Calculated properties

| Crystal | Space group | Method | Transverse speed of sound in a polycrystal [km/s] | Elastic Debye temperature [K] |
|---|---|---|---|---|
| ordered CsBr0.5Cl0.5 | #225 | PET-OMAD-S (machine-learned potential) | 1.417 | 142.3 |